Calculations on atomic Cl adsorbed on fluorinated monoclinic HfO2(-111), with 18.3 F per nm² (θ = 0.76 nm⁻²) with r²SCAN+rVV10 (remark: not checked against measurements; the surface is metastable, as it has a lower form; a bond of the surface opens) yield an adsorption energy (negative if bound) of -0.45 eV and an adsorption energy (against half a free Cl2 molecule) of 0.86 eV.